We ran r²SCAN+rVV10 on Sr4SiI2Br2 (space group C2/m) and found that its ΔH_f is -1.61 eV atom⁻¹.
When FeCr2O6 (space group P42/mnm) is calculated with r²SCAN+U, the site magnetic moment (max.) is 3.92 μ_B, the magnetisation μ_0M is 0.27 T, the modulus of the electron spin polarization P(E_F) is 100 % and the FM stabilisation energy against the most favourable competing order is -13 meV per magnetic atom.
We ran DFT (PBE) on TaCuGa intermetallic (space group Cmcm) and found that its volume is 14.6 Å³/atom.
When Ba2ZnWO6 (space group Fm-3m) is calculated with r2SCAN meta-GGA, the magnetic moment is 0.00 μB/atom.